| Compound | Symmetry | Case | Method | Optical absorption threshold at 10 per micron [eV] | R at 589 nm [%] | n at 589 nm | Extinction coefficient at 589 nm | n at 193 nm | Extinction coefficient at 193 nm |
|---|---|---|---|---|---|---|---|---|---|
| Ti4O4TeS3 | I4mm, no. 107 | on the lattice of Zr4O4TeS3 | rev-vdW-DF2 | 0.859 | 44.46 | 3.829 | 2.064 | 1.689 | 1.074 |